Computed values

formula & space group & theory & calculated onset above band gap [eV] & onset of direct absorption at 10 per μm [eV] & direct absorption at 589 nm [per μm] & efficiency of an ideal solar cell 0.5 μm thick by direct absorption [%] \\
\hline
Mg2CrN3 & Cmc2_1, orthorhombic & r2SCAN shifted to the HSE06 gap & 0.05 & 2.23 & 6.7 & 26.5 \\
RbTcO3 & P-1, triclinic & r2SCAN shifted to the HSE06 gap & 0.21 & 2.77 & 0.00 & 6.7 \\